single Mo adatom on the Co(0001) surface whose outermost layer is one-quarter Ru by RPBE (remark: the same calculation in r2SCAN+rVV10 missed its lab check on metal adatoms; the added element's arrangement is assumed) => adsorption energy from the free atom (negative if bound) -3.942 eV
clean Ru(0001), C atom (in C5H4; bonded to H and 2 C, and to Ru of the surface; C-C 1.47 to 1.48 Å, C-surface Ru 2.10 Å; one of 2 alike) of the adsorbed product of the step C5H5* → C5H4* + H* (earlier: Cp is adsorbed alone), coverage 0.99 per nm² by r2SCAN ΔSCF on r2SCAN+rVV10 geometries (remark: not checked against measurements; the product may have lower forms) => core-level C 1s binding-energy shift (relative to C bonded to H and 2 C in gaseous CpH, 1.35 and 1.46 Å from its heavy neighbours, after adding the adsorbate-free surface's work function) -1.64 eV, initial-state part of the C 1s shift (relative to C bonded to H and 2 C in gaseous CpH, 1.35 and 1.46 Å from its heavy neighbours, after adding the adsorbate-free surface's work function) 1.55 eV, final-state (screening) part of the C 1s shift (relative to C bonded to H and 2 C in gaseous CpH, 1.35 and 1.46 Å from its heavy neighbours, after adding the adsorbate-free surface's work function) -3.19 eV
(Gd, Ti)-codoped HfO2 in the antipolar Pbca structure (12.5% and 6.25% cation substitution, respectively, with compensating vacancies at 3.12% of O sites), stress-free, one quasi-random Hf26Gd4Ti2O62 cell by r2SCAN+rVV10 => effective coordination number of O 3.3, mean bond length of O 2.120 Å
Mo(CH2CHCH2)Cp(CO)2 adsorbed on Mo(110) precovered with 11.4 H per nm², 1.75 nm² cell by rev-vdW-DF2 (remark: an adsorbed state may be short-lived) => net Bader charge on the adsorbate -2.54 e, work function change on adsorption -0.82 eV, highest harmonic wavenumber of the adsorbate 3163 cm-1
a-InGaZnO (In:Ga:Zn = 4:1:1), O atom (bonded to 3 In; 3.24 Å from the defect) at an O vacancy holding two H (charge 0; as two H on metals; the missing O was bonded to 4 In; nearest metals In at 2.2 Å, In at 2.2 Å, In at 2.2 Å, In at 2.3 Å and In at 3.7 Å) by r2SCAN (remark: not checked against measurements; a learned potential made the glass; includes a lasting rearrangement of the glass; with the core hole its sign may differ) => initial-state O 1s binding-energy shift (relative to its element's mean in the defect-free film) -0.10 eV, initial-state O 1s binding-energy shift (relative to the same atom without the defect) 0.09 eV
non-crystalline SiO2 with 4.1 surface OH groups per square nanometer, reaction [C4H12NSi]* + Ru(PhEt)(Et-chd) → [C4H12NSi]Ru(PhEt)* + Et-chd (Ru(PhEt)(Et-chd) = (1-ethyl-1,4-cyclohexadiene)(ethylbenzene)ruthenium) at a full inhibitor layer of bis(dimethylamino)dimethylsilane (bound by SiMe2(NMe2)2 + H* → SiC4H12N* + C2H7N; 2.1 per nm²), 1.45 nm² cell by r2SCAN+rVV10 (remark: not checked against measurements; a spectator ligand has slipped on or left its metal; from a constrained structure, not a true saddle; one patch of a glass that a learned potential made; the slab has a lower form; the true top may be higher) => transition-state energy (relative to the separated reactants) 2.58 eV, activation barrier (from the adsorbed state) 3.44 eV
gas-phase dissociative ionization e⁻ + Se(NH2)(NEtMe) → Se(NH2)⁺ + NEtMe + 2 e⁻ by B2GP-PLYP-D3(BJ)//ωB97X-D3(BJ) (remark: not checked against measurements) => thermochemical threshold energy at 0 K 10.47 eV
BPSG with an atomic ratio B:P:Si = 3:2:14 (modeled as Si28B6P4O75), reaction B-O + HF → B-F + H-O of one molecule with one B-O bond, at one 1.35 Å bond picked for a low product, with the attacked B bonded to 3 O, and the leaving O to 1 B and 1 Si at an angle of 134° to the bond by PBE0-D3(BJ) on r2SCAN+rVV10 geometries (remark: barely checked against measurements; the glass is a bond-switching model; probably about 0.2 eV too low, to judge by coupled cluster on molecules; the attacked bond doesn't fully break) => transition-state energy (relative to the free gas and the empty glass) 0.84 eV, activation barrier (from the molecule's lowest state beside the bond) 1.19 eV
CuAl2 (I4/mcm), Rh on Cu's site by PBEsol + defect scattering theory (remark: not checked against measurements) => residual resistivity in the dilute limit (averaged over directions) 3.32 μΩ cm per at.%
Si(100) (2×1) reconstructed surface with every dimer atom capped by one Cl, Ge2H6 adsorbed, 1.18 nm² cell by r2SCAN+rVV10 => shortest distance from the molecule's Ge to the surface's Cl 3.70 Å
Cu (Fm-3m), (110) cleavage through a layer of substitutional Sn on Cu sites, 2.77 Sn per nm² or 1 per 4 primitive cells of the plane, neutral cell, cut between atomic planes 1.26 Å apart by r2SCAN (remark: this method missed its lab check) => change in the relaxed work of separation per Sn atom (its segregation energy from the crystal to the new surface, negative if it embrittles) -1.63 eV, relative change in the relaxed work of separation (from the pure crystal's) -19.7 %
H/Si0.5Ge0.5(100)-(2×1) (two H per dimer, one on each atom), reaction Ge-H* + HfCl4 → Ge-HfCl3* + HCl, 1.22 nm² cell by r2SCAN+rVV10 (remark: this method missed its lab check on barriers; one random arrangement of the alloy) => activation barrier (from the adsorbed state) 1.45 eV, transition-state energy (relative to the separated reactants) 0.94 eV